## Cu2InGaO4 [No. 10]
GGA-PBEsol results
mean atomic volume: 12.3 Å^3/atom